DFT (r2SCAN) gives an O atom (bonded to 1 In and 3 Zn; 2.79 Å from the defect) at interstitial H (charge -1; as H on metal; nearest metals In at 1.7 Å, In at 2.4 Å, In at 3.1 Å, Zn at 3.3 Å and Zn at 3.6 Å) in amorphous In-Ga-Zn oxide (In:Ga:Zn = 4:2:3) (remark: such values missed their lab check; a learned potential made the glass; usually not the lowest form at this charge; the sign means little, as η is near 1) a quadrupole coupling C_Q of ¹⁷O of -1.64 MHz and a field-gradient asymmetry η of 0.94.
DFT (r2SCAN) gives an O atom (bonded to 2 Ga and 1 Zn; 2.85 Å from the defect) at interstitial H (charge -1; as a hydroxyl; nearest metals Ga at 2.6 Å, Zn at 2.7 Å, Ga at 3.1 Å, Ga at 3.2 Å and Ga at 3.3 Å) in amorphous oxide of Ga and Zn in the atomic ratio 5:1 (remark: such values missed their lab check; a learned potential made the glass; metals trap two of the electrons, and in HSE06 such forms are almost never as stable as charge +1; includes a lasting rearrangement of the glass) a quadrupole coupling C_Q of ¹⁷O of 6.62 MHz and a field-gradient asymmetry η of 0.35.
DFT (r2SCAN) predicts that an O atom (bonded to 2 In and 2 Zn; 3.24 Å from the defect) at interstitial H (charge +1; as a hydroxyl; nearest metals Ga at 2.5 Å, Zn at 2.7 Å, Zn at 2.7 Å, In at 2.8 Å and Zn at 2.8 Å) in a-InGaZnO₄ (cooling rate 3 K/ps) (remark: such values missed their lab check; a learned potential made the glass; the sign means little, as η is near 1) has a quadrupole coupling C_Q of ¹⁷O of 1.31 MHz and a field-gradient asymmetry η of 0.93.
DFT (r2SCAN) gives an O atom (bonded to 2 In and 1 Zn; 3.19 Å from the defect) at interstitial H (charge +1; as a hydroxyl; nearest metals Ga at 2.4 Å, In at 2.6 Å, In at 2.6 Å, Zn at 2.7 Å and Zn at 2.9 Å) in amorphous mixed oxide of indium, gallium and zinc in the atomic proportions 1:3:6 (remark: such values missed their lab check; a learned potential made the glass) a quadrupole coupling C_Q of ¹⁷O of 4.76 MHz and a field-gradient asymmetry η of 0.88.
DFT (r2SCAN) predicts that an O atom (bonded to 3 Ga at 1.83 to 1.85 Å) in Ga₂O₃ in the amorphous state (defect-free, melt-quenched sample 3) (remark: such values missed their lab check; a learned potential made the glass) has a quadrupole coupling C_Q of ¹⁷O of 5.19 MHz and a field-gradient asymmetry η of 0.33.
DFT (r2SCAN) gives an O atom (bonded to 3 In and 1 Zn; 2.97 Å from the defect) at an O vacancy holding two H (charge +2; as one H on metal and a hydroxyl; the missing O was bonded to 1 In and 2 Ga; nearest metals Ga at 2.0 Å, In at 2.0 Å, Ga at 2.5 Å, Zn at 3.5 Å and Ga at 3.5 Å) in amorphous mixed oxide of indium, gallium and zinc in the atomic proportions 2:3:1 (remark: such values missed their lab check; a learned potential made the glass) a quadrupole coupling C_Q of ¹⁷O of 1.33 MHz and a field-gradient asymmetry η of 0.31.
LAK on r2SCAN geometries predicts that an O atom (bonded to 3 Ga; 3.94 Å from the defect) at interstitial H (charge -1; as H on metal; nearest metals In at 1.8 Å, Ga at 2.1 Å, In at 2.3 Å, Ga at 3.3 Å and In at 3.4 Å) in amorphous In-Ga oxide (In:Ga = 1:1) (remark: such values missed their lab check; a learned potential made the glass; usually not the lowest form at this charge) has a quadrupole coupling C_Q of ¹⁷O of 5.41 MHz.
HSE06 on r2SCAN geometries gives an O atom (bonded to 1 In and 2 Ga; 2.95 Å from the defect) at an O vacancy (charge 0; the missing O was bonded to 2 In, 1 Ga and 1 Zn; nearest metals Ga at 1.8 Å, In at 2.1 Å, In at 2.1 Å, Zn at 2.5 Å and Ga at 3.5 Å) in amorphous mixed oxide of indium, gallium and zinc in the atomic proportions 5:1:3 (remark: such values missed their lab check; a learned potential made the glass) a quadrupole coupling C_Q of ¹⁷O of 5.79 MHz.